Computed values

Compound & System & Method & Remark & VBM depth below the mean vacuum level of the two faces [eV] & Average electron affinity (EA) of the top and bottom surfaces [eV] & Theoretical band gap E_g (counting any surface states) [eV] \\
\hline
unsupported (010) nanosheet comprising 6 cationic layers of m-ZrO2 (P21/c) & with 3 adsorbed H2O per face in a 27 Å² surface unit cell & r²SCAN+rVV10 & not checked against measurements; some molecules are loosely bound and turn easily; sensitive to the arrangement of H; the k-mesh can miss a band edge & 5.85 & 1.55 & 4.29 \\